Calculations on CaP$_2$ in P2$_1$/m, monoclinic with PBEsol (remark: doubtful: the cells may differ in a second way, such as a distortion that only some of them made, so their differences needn't come from the stated change) yield a Hill shear modulus of 26.27 GPa and a modulus of elasticity (Hill average) of 68.12 GPa.
Calculations on ordered Mo$_{0.5}$W$_{0.5}$Rh$_3$Al$_2$ in I4/mmm, tetragonal with r2SCAN yield an electronic density of states near the Fermi level (within about 0.4 eV) of 0.378 states/eV per atom, a Hill shear modulus of 140.2 GPa, a modulus of elasticity (Hill average) of 352.9 GPa, a formation energy referenced to the P4/mmm phases of WRh$_3$Al$_2$ and MoRh$_3$Al$_2$ of -1.643 meV per atom, a Poisson's ratio from the Hill-averaged bulk and shear moduli of 0.259 and a polycrystalline longitudinal sound velocity of 6.495 km/s.
With vdW-DF2, we obtain for Bi incorporated on the Ge sublattice in α-PbO2-type GeO$_2$ (sublattice concentration 1/8) a substitution energy E$_{sub}$ of 2.80 eV.
Calculations on Fe$_2$Se$_2$Tl in I4/mmm, tetragonal with TM yield an electronic density of states near the Fermi level (within about 0.2 eV) of 0.499 states/eV per atom, a DOS spin polarization near E$_F$ of 25.94 % and a largest on-site spin moment of 2.626 Bohr magnetons.
With r2SCAN+rVV10+SOC, we obtain for a neutral Hf vacancy (next to 2 C and 4 N) in Hf2Nb2CN3 in P4/mmm (32-atom cell, from the pure elements) (remark: doubtful) a formation enthalpy of 3.15 eV.
Calculations on Rb2Mo3As3 in P-6m2 with r2SCAN+rVV10 yield an electronic density of states near the Fermi level (within about 0.4 eV) of 0.501 states/eV per atom.
Calculations on a two-dimensional (2D) nanosheet of HgPoSe$_2$ in C2/m, monoclinic (N = 3 layers) with rVV10 yield an electron affinity (EA) of 4.69 eV.
With PBEsol, we obtain for Pd incorporated on the Rh sublattice in CaMg$_8$Rh$_4$ in I4/mmm, tetragonal (6.25% Pd substitution) (remark: doubtful: the average over energy may be far from the value at the Fermi level itself, and can even change the other way) an electronic density of states near the Fermi level (within about 0.4 eV) of 0.511 states/eV per atom.
Calculations on CrPd$_3$Ti$_4$(110) in P4/mmm, tetragonal (t$_{film}$ = 8.3 Å) with PBEsol yield an electronic density of states near the Fermi level (within about 0.2 eV) of 1.301 states/eV per atom, a DOS spin polarization near E$_F$ of -10.04 % and a largest on-site spin moment of 1.149 Bohr magnetons.
Calculations on CuHf$_4$Zr in P4/mmm, tetragonal with r2SCAN yield a unit-cell parameter a of 3.149 Å and a c lattice constant of 12.43 Å.
Calculations on In incorporated on the Ge sublattice in Ga$_2$Ge$_2$O$_7$ in C2/m, monoclinic (sublattice concentration 1/6) with HISS yield a calculated HOMO-LUMO gap of 2.876 eV, a net μ$_{spin}$ per cell of 1 Bohr magnetons and a largest on-site spin moment of 0.800 Bohr magnetons.
With HSEsol, we obtain for TiNiPt2Al2 in Pm (remark: doubtful: the average over energy may be far from the value at the Fermi level itself, and can even change the other way) an electronic density of states near the Fermi level (within about 0.4 eV) of 0.505 states/eV per atom.